Computed values

When Rh5Ni (P4/mmm) (+1% strain applied along the [001] axis) is calculated with HSE06, the volume is 13.1 Å³/atom.